* Li6YLuSb4 (C2/m): HISS mean atomic volume 20.9 Å^3/atom
* Hg2Cu4SiGeS8 (Pm): PBEsol mean atomic volume 19.1 Å^3/atom
* Nb2Pd3 (Immm), -1.5% uniaxial strain along [010]: PBEsol mean atomic volume 15.5 Å^3/atom
* SnGe4 (R3m), under uniaxial strain of -1.6% in the [0001] direction: PET-OMat-S (machine-learned potential) mean atomic volume 26.2 Å^3/atom
* Cu3AuLi2 (P4/mmm): HSE06 mean atomic volume 13.9 Å^3/atom
* CdZn3Se4 (P-4m2): TM mean atomic volume 23.9 Å^3/atom
* WNb (Cmme): rMS-RPBEl mean atomic volume 16.7 Å^3/atom
* Sc4PSb3 (Cmmm): HSE06 mean atomic volume 23.5 Å^3/atom
* Al2Cd2Se5 (P-3m1): HSE06+D3 mean atomic volume 24.5 Å^3/atom
* Al2PtIr (Cmmm): vdW-DF-cx mean atomic volume 14.0 Å^3/atom
* In3AlN2PAs (P1): HSE06 mean atomic volume 18.9 Å^3/atom
* CTiV (P3m1), superlattice with 1/1 periodicity: r2SCAN mean atomic volume 11.8 Å^3/atom
* TaWNb2S8 (P3m1): rVV10 mean atomic volume 19.8 Å^3/atom
* BiZn3Sr3As2H3 (R3): HSE06 mean atomic volume 20.1 Å^3/atom
* HfNbN2 (P-6m2), 1 + 1 superlattice: PBEsol mean atomic volume 10.9 Å^3/atom
* Cd3ZnSe4 (Amm2): PET-OMat-S (machine-learned potential) mean atomic volume 28.3 Å^3/atom
* Ga2AuPt3Mg4 (C2), ε_biax = +3% in the (001) plane: WC mean atomic volume 18.4 Å^3/atom
* GaCl (C2/m): r²SCAN+D3(BJ) mean atomic volume 26.8 Å^3/atom
* WC-type TaAs: vdW-DF3-opt2 mean atomic volume 17.2 Å^3/atom
* AuCsS (Cmcm): PBEsol mean atomic volume 32.5 Å^3/atom
* CuAuLa2 (P4/mmm): PBEsol mean atomic volume 24.3 Å^3/atom
* CuMn3 (Pm-3m): rMS-RPBEl (remark: doubtful: the run may have ended in a false, metastable or unconverged electronic or spin state) mean atomic volume 10.8 Å^3/atom
* InPO2 (R-3m): r2SCAN mean atomic volume 13.9 Å^3/atom
* LiGeNO (R3m): SevenNet-l3i5 (machine-learned potential) mean atomic volume 11.1 Å^3/atom